{"formula": "a-HfO2 with an OH site density of 6.7 sites/nm²", "case": "reaction OH* + toluidine → C7H8N* + H2O (toluidine = p-toluidine), surface cell area 1.19 nm², p = 10 Pa", "xc": "transition-state theory on rev-vdW-DF2//r2SCAN+rVV10", "remark": "not checked against measurements; one patch of a glass that a learned potential made", "log10 of the rate constant of desorption of the gaseous product in s⁻¹ (250 °C)": 9.2}